First-principles data

Calculations on C migration along O-Si⁴⁺-O at the Si(110)/SiO₂ interface under +6.5% strain (model A, around site 8, Si-O-Si angles 129° and 153°) with PET-MAD (a learned potential) yield a final-state energy relative to the initial state of the hop of -0.891 eV and a diffusion barrier of 1.69 eV. Calculations on the Si⁰–Si²⁺–O diffusion pathway for oxygen at the interface between (001) silicon and SiO₂ (charge state +1, model B, entry 20: Si–Si = 2.36 Å, Si–O–Si = 142°) with PET-MAD (a learned potential) yield a final-state energy relative to the initial state of the hop of 5.74 eV and a diffusion barrier of 6.06 eV.